First-principles data

When the reaction [S]* + Ru(EtCp)2 → EtCp* + [S]Ru(EtCp) (Ru(EtCp)2 = bis(ethylcyclopentadienyl)ruthenium) at a full inhibitor layer of benzenethiol (bound by PhSH → C6H5* + S* + ½ H2; 1.9 per nm²) on bare (0001) face of ruthenium (1.57 nm² slab cell, gas phase at 10 Pa) is calculated with transition-state theory on rev-vdW-DF2//r2SCAN+rVV10 (remark: not checked against measurements; from a constrained structure, not a true saddle; with estimated vibrations), the decadic logarithm of the rate coefficient in s⁻¹ for reaction out of the adsorbed state at 250 °C is -10.6.